{"compound": "anti-ThCr2Si2-type Gd2BiO2(001) covered by cubic PtAl(100)", "method": "r2SCAN+rVV10", "work of separation (WoS) [J/m^2]": 2.57, "smallest cross-interface atomic separation [angstrom]": 2.77, "contact potential difference V_CPD [eV]": 0.60}